Task: estimate the DFT-HSE06 result for the point defect Mo_{V} in Nb2V3Al (space group #166) (1-in-12 replacement).
Answer: substitution energy E_sub -0.2 eV

Q: What does r2SCAN+D3(BJ) give for Hf substituting for Ti (site 1 of 2) in Ti4AlSiC2 (space group P-6m2) (1 in 16)?
A: The substitution energy E_sub is 0.2 eV.

Task: estimate the SevenNet-0+D3(BJ) (machine-learned potential) result for the point defect Ir_{Ti} in titanium trisulphide (space group #11) (1-in-8 replacement).
Answer: substitution energy E_sub 3.9 eV

Q: What does OFR2 give for K substituting for Sr in SrSi2 (space group R-3m) (1 in 8) (remark: doubtful: it includes the strain energy of another functional's geometry)?
A: The substitution energy E_sub is 1.4 eV.

Task: estimate the r2SCAN+SOC result for the point defect Ag_{Au} in Au2Cu13 (space group #2) (1-in-4 replacement) (remark: doubtful: it includes the strain energy of another functional's geometry).
Answer: substitution energy E_sub 0.5 eV

Q: What does DFT-PBEsol give for the point defect W_{Al} in A15 triniobium aluminide (1-in-8 replacement)?
A: The substitution energy E_sub is 0.1 eV.

Q: What does SevenNet-0 (machine-learned potential) give for the point defect Hf_{Nb} in NbRh (space group #123) (1-in-16 replacement)?
A: The substitution energy E_sub is -0.9 eV.

Q: What does DFT-PBEsol give for the point defect Pd_{V} in bcc vanadium metal (1-in-32 replacement)?
A: The substitution energy E_sub is -0.9 eV.

Task: estimate the SevenNet-l3i5 (machine-learned potential) result for the point defect Ni_{S} in β-gallium monosulfide (space group #194) (1-in-16 replacement) (remark: doubtful: it includes the strain energy of another functional's geometry).
Answer: substitution energy E_sub 2.7 eV

Task: estimate the MS-PBEl result for Br substituting for Se (site 2 of 3) in BaSe3 (space group P21212) (1 in 24) (remark: doubtful: it includes the strain energy of another functional's geometry).
Answer: substitution energy E_sub -0.4 eV

Q: What does DFT-r2SCAN give for the point defect La_{Y} in Mg3Y3PdGa2 (space group #157) (1-in-9 replacement)?
A: The substitution energy E_sub is 0.3 eV.

Task: estimate the PET-OMat-S+D3(BJ) (machine-learned potential) result for the point defect Ca_{Y} (site 1 of 2) in LaY2Sc3O9 (space group #1) (1-in-4 replacement).
Answer: substitution energy E_sub 3.0 eV